DFT results

r2SCAN+rVV10 run on bare Ge(100) in the p(2×2) buckled-dimer reconstruction, surface Ge atom (bonded to 3 Ge, and to Cl of the adsorbate; 0.5 Å below the adsorbate-free surface's top heavy atom; one of 2 alike) beside the adsorbed product of the step MoO2Cl* → MoO2* + Cl* (earlier: MoO2Cl2 dissociates at its bond to Cl), 0.78 nm⁻² coverage (remark: the product may have lower forms) finished: min. Ge-Ge bond distance = 2.44 Å, max. Ge-Ge bond distance = 2.49 Å, surface–adsorbate Ge–Cl bond length = 2.18 Å